DFT results

SrAuO2 [C2/m, #12] | HSE06 | least vertical distance from the electrons' band to the next, near its edge, in HSE06, up to 5 eV: 1.60 eV
alpha-BiTaO4 | HSE06 | least vertical distance from the electrons' band to the next, near its edge, in HSE06, up to 5 eV: 0.15 eV
clinopyroxene CaZnGe2O6 | HSE06 | least vertical distance from the electrons' band to the next, near its edge, in HSE06, up to 5 eV: 2.38 eV
spinel Si3N4 | HSE06 | least vertical distance from the electrons' band to the next, near its edge, in HSE06, up to 5 eV: 0.01 eV
Cs6Cr2O7 [P21/c, #14], carriers: electrons | HSE06 (remark: without spin-orbit coupling) | least vertical distance from the electrons' band to the next, near its edge, in HSE06, up to 5 eV: 0.19 eV
MgGa2SnN4 [I-42m, #121] | HSE06 | least vertical distance from the electrons' band to the next, near its edge, in HSE06, up to 5 eV: 1.79 eV
SrZnO2 [Pnma] | HSE06 | least vertical distance from the electrons' band to the next, near its edge, in HSE06, up to 5 eV: 1.38 eV
calcite-type GaBO3 [R-3c, #167] | HSE06 | least vertical distance from the electrons' band to the next, near its edge, in HSE06, up to 5 eV: 2.19 eV